1. Zn₆PdSc₂ in C2/m: HSE06 (remark: doubtful: it includes the strain energy of another functional's geometry) formation enthalpy -0.38 eV per atom
2. AlRh₃La₂ in R3̄m: MS-B86bl mean density of states in a window of roughly ±0.4 eV centred on EF 0.421 states/eV per atom
3. La6Ag5Al in Cmmm, (010) surface, 8.0 Å film: HSE06 calculated electronic band gap 0.00 eV
4. alpha-PbO2-type SnO2 in Pbcn, Re substituting for Sn, 1 in 8: AM05 (remark: doubtful: it includes the strain energy of another functional's geometry) substitution energy 2.29 eV
5. Sn₂Co₂CuAg₃ in R3̄m: PBEsol+DMFT largest screened d-shell local moment in the paramagnetic phase 0.390 μ_B, maximum instantaneous local moment of a d shell 1.386 μ_B
6. SiSnBi in Cm: SevenNet-l3i5 (machine-learned potential) bulk modulus K 37 GPa
7. SrSbO₂Cl in Cmcm, neutral antimony-on-strontium antisite defect (SbSr), supercell size: 30 atoms, reference: pure elements: PET-OMat-S (machine-learned potential) defect formation enthalpy ΔHf 5.16 eV
8. Zr₂YCa₃N₆, (010) film, ~10 Å thick ({11-20} of the parent hexagonal lattice), outermost Ca replaced by Sr: GAM mean density of states in a window of roughly ±0.2 eV centred on EF 0.586 states/eV per atom